Q: What does hybrid DFT (HSE06) give for Mn₂SnS₄ in Cmmm (+2.4% biaxial strain in the (001) plane)?
A: The maximum atom-resolved spin moment is 4.430 Bohr magnetons.